Computed values

YCo₂Ge₂ [Cmme], Al_Co (5-fold site), sublattice concentration 1/12 by DFT-HSE06 → electronic density of states near the Fermi level (within about 0.4 eV) 0.377 states/eV per atom
ordered In₀.₄Ga₀.₆P₀.₂As₀.₈ [Cm], V_As⁰ (next to 2 Ga and 2 In), relative to the pure elements, supercell of 30 atoms by DFT (LDA) (remark: doubtful: it includes the strain energy of another functional's geometry) → formation energy 2.77 eV
RuRhPt2Al4 [P4mm], neutral Al vacancy (next to 8 Pt), 32-atom cell by DFT-r2SCAN → electronic density of states near the Fermi level (within about 0.4 eV) 0.274 states/eV per atom
magnesium molybdate (MgMoO₄) [C2/c], N_O (2-fold site), sublattice concentration 1/24 by rVV10 → total spin magnetic moment of the cell 1 μB, largest local magnetic moment (spin contribution) 0.520 μB
MgSn₃O₄, V_Sn⁰ (site 1 of 2) in a sheet, 32-site supercell by SCAN+rVV10 → total spin magnetic moment of the cell 2 μB, largest local magnetic moment (spin contribution) 0.267 μB
Ti2STe3 [Pm] by rVV10 → minimum optical phonon frequency ω_min at the Γ point (imaginary modes negative) 83.83 cm-1
NbMoS₂Se₂ [P1̄], V_Nb⁰, 24-site supercell by r²SCAN+rVV10 → mean outward displacement of first-shell atoms from the defect site 0.090 Å, largest displacement of a host atom 0.625 Å
potassium hexafluoroosmate(V) (KOsF₆) [R3̄m] by mBEEF → magnetic moment per atom 0.38 Bohr magnetons per atom
Mn₂Au₃ [Fmmm], V_Au⁰ (10-fold site), 30-atom supercell, Mn-rich conditions by DFT-HSE06 (remark: doubtful: it includes the strain energy of another functional's geometry) → formation energy 0.69 eV
Ga2Al4P3As3 [P3m1], Ge substituting for Ga (site 1 of 2), 1 in 8 by DFT-HSE06 (remark: doubtful) → calculated maximum gap around the Fermi energy 0.771 eV, total spin magnetic moment of the cell 0.500 μB, largest local magnetic moment (spin contribution) 0.079 μB
ordered RbCuS₀.₅Te₀.₅ [Amm2], Sb_S, sublattice concentration 1/6 by DFT-HSE06 → lattice constant a 5.247 Å, b 5.315 Å, c 15.56 Å, mean distance between the dopant and its 2 nearest neighbours 2.464 Å, change in average atomic volume 1.904 %
Sc₄IrNiCu₂ [R3̄m], V_Ir⁰, 32-site supercell by HSEsol → electronic density of states near the Fermi level (within about 0.4 eV) 0.522 states/eV per atom
DyCu₂Si₂(100) slab [I4/mmm], 3.9-Å-thick slab by DFT-r2SCAN (remark: doubtful: the cell isn't fully relaxed) → work function φ 4.04 eV
ordered InP₀.₇₅Sb₀.₂₅ [P1], Pb_In (site 1 of 8), sublattice concentration 1/16 by HISS → calculated E_LUMO − E_HOMO 0.000 eV
V2Ru, (0001) film, about 13 Å thick ({111} on the underlying cubic axes), with Nb for the outermost V by HISS → electronic density of states near the Fermi level (within about 0.2 eV) 0.584 states/eV per atom
Ta4NbC5 [I4/m], (001) surface, 8.9 Å film by DFT-PBEsol (remark: doubtful) → electronic density of states near the Fermi level (within about 0.2 eV) 0.314 states/eV per atom
Mg₃HfTiMnN₆ [C2] by LAK → magnetic moment per atom 0.25 Bohr magnetons per atom
ordered Sn₀.₁Ge₀.₂Si₀.₇ [P1], V_Si⁰ (site 2 of 7), 30-site supercell by DFT-r2SCAN (remark: doubtful: the moment doesn't fit the electron count, so bands are partly filled on this k-mesh) → calculated E_LUMO − E_HOMO 0.000 eV
Zn₆S₃Se₂Te [Cm], V_Zn⁰ (next to 1 S, 1 Se and 2 Te), relative to the pure elements, supercell of 36 atoms by DFT (LDA) (remark: doubtful: it includes the strain energy of another functional's geometry) → formation energy 2.27 eV
In₂GaAl₃N₆ [R3], V_N⁰ (site 1 of 4), 48-site supercell by DFT-r2SCAN → mean outward displacement of first-shell atoms from the defect site 0.086 Å, largest displacement of a host atom 0.391 Å
GaAl₅GeBN₈ [P1], near pair by BEEF-vdW (remark: doubtful: it includes the strain energy of another functional's geometry) → pair association energy (negative favors association) -0.810 eV
Hf₂Nb₂Zn(110) slab [I4/mmm], 4.7-Å-thick slab by DFT (LDA) → electronic density of states near the Fermi level (within about 0.2 eV) 1.116 states/eV per atom
ordered Sn₀.₅Si₀.₅O₂ [P6₃mc] by DFT-r2SCAN → enthalpy of formation -2.18 eV per atom
ordered ScTe₀.₂₅Se₀.₇₅ [Pmmm], V_Se⁰ (site 1 of 2), 32-site supercell by DFT-HSE06 → electronic density of states near the Fermi level (within about 0.4 eV) 0.525 states/eV per atom